DFT (r2SCAN) gives Ga2Sb(PO4)3 in C2 a calculated direct band gap of 4.51 eV.
DFT (r2SCAN) gives α-GaGeTe (temperature: 600, doping: 20) a two-signed Seebeck coefficient at 600 K of 0 uV/K.